Computed values

crystal  symmetry  functional  volume per atom [Å3/atom]
Cs2RbAs  No. 225  PET-MAD-S 1.6 (machine-learned potential)  41.6
SnInZn6  No. 187  r2SCAN  17.7